Calculated properties

According to r2SCAN+U, NiMnIn2O6 (space group P21/c) has a heat of formation of -1.75 eV per atom.